crystal & symmetry & case & method & result \\
\hline
(0001) NiInGaF6 surface & P312 & top layer half a plane of In, then 3 F & r2SCAN+U & outward shift δz of outer In atoms with respect to mid-slab -0.42 Å \\
pyrochlore lutetium stannate & - & Zr substituting for Lu & r2SCAN with HSE06 band edges & unpaired electron count at charge +1 0.00; unpaired electron count at charge 0 1; unpaired electron count at charge -1 0.00 \\
BaSi4O9 & P-6c2 & F on O's site, site 6k at 0.4 0.26 0.25 & DFT-HSE06 & (+/−) transition level above the valence band 3.93 eV; (+/−) transition level below the conduction band 2.25 eV \\
SrMo3O6(PO4)2 & P21/m & (001) surface, ending in O over O and O & r2SCAN+U & tensile surface stress τ averaged over in-plane directions 1.2 N/m \\